First-principles data

| Compound | Case | Method | Remark | Result |
|---|---|---|---|---|
| Ru | substitutional Ir impurity | RPBE | the same calculation in PBEsol missed its lab check | minimum principal component of the elastic dipole tensor (positive = expansive) 1.1 eV; P$_2$, elastic dipole tensor eigenvalue with P$_1$ ≤ P$_2$ ≤ P$_3$ (positive for expansion) 1.1 eV; P$_1$ (elastic dipole principal values ordered P$_1$ ≥ P$_2$ ≥ P$_3$, positive for dilatation of the crystal) 1.4 eV |
| a-InGaO (In:Ga = 1:5) | O atom (neighbours Ga at 1.81 Å (which has 4 O), Ga at 1.85 Å (4 O), Ga at 1.97 Å (5 O)), melt-quench model no. 1, without defects | r2SCAN ΔSCF | not checked against measurements; a learned potential made the glass | core-electron binding energy shift ΔCEBE of O 1s from the O mean in the defect-free film 0.32 eV |
| gas-phase protolysis Ru(EtCp)(dmpd) + N2H4 → Ru(NH2NH)(dmpd) + EtCpH | EtCpH: 1-ethylcyclopentadiene, dmpd: 2,4-dimethylpentadienyl | ωB97M-V//ωB97X-D3(BJ) | this method missed its lab check on transition metals' reaction enthalpies | heat of reaction ΔH at 298 K 196.0 kJ mol⁻¹; Gibbs free energy of reaction at 100 °C and 1 bar 184.0 kJ mol⁻¹; Gibbs free energy of reaction at 200 °C and 1 bar 180.6 kJ mol⁻¹; Gibbs free energy of reaction at 300 °C and 1 bar 177.2 kJ mol⁻¹; Gibbs free energy of reaction at 400 °C and 1 bar 173.8 kJ mol⁻¹ |
| hydroxylated SiO$_2$(101) in the α-cristobalite phase with 4.9 single (Q³) silanol sites per nm² | MoOCl4 adsorbed, slab cell with a surface area of 1.63 nm² | r2SCAN+rVV10 | not checked against measurements | energy of molecular adsorption, with negative values meaning bound -0.94 eV |
| bare tungsten(110) | reaction HfCp(OMe)3 → Hf(C5H5)(OMe)2* + OMe* (HfCp(OMe)3 = (cyclopentadienyl)trimethoxohafnium) at a full inhibitor layer of acetylacetone (enol) (bound by Hacac → C5H7O2* + ½ H2; 2.7 per nm²), 10 Pa gas pressure, 1.48 nm² cell | transition-state theory on rev-vdW-DF2//r2SCAN+rVV10 | not checked against measurements; with estimated vibrations | log10 of the first-order rate constant for reaction of the adsorbed species, in s⁻¹, at 250 °C -15.9 |
| reaction Ti(N(CH3)2)3(Cp)* + H* → Ti(N(CH3)2)3* + CpH* on N/Ti-terminated TiN(100) | - | optB88-vdW//rev-vdW-DF2 | the same calculation in rev-vdW-DF2 missed its lab check; the path may rise further; a lower path, on which other bonds change too, may exist; only an estimate, as no saddle converged | reaction barrier referenced to the separately adsorbed reactants 1.88 eV |
| gas-phase reaction Fe(C2H4)(CO)4 → Fe(CO)4 + C2H4 | - | r2SCAN-D4//PBE0-D3(BJ) | this method missed its lab check; a ground state's spin is unsure | reaction enthalpy for bond cleavage at 298 K 135.5 kJ mol⁻¹ |
| dissociation of an isolated BH(OH) molecule into B(OH) and H⁻ upon capture of a free electron | - | PBE0-D3(BJ)//ωB97X-D3(BJ) | not checked against measurements | thermodynamic threshold energy at 0 K 1.92 eV |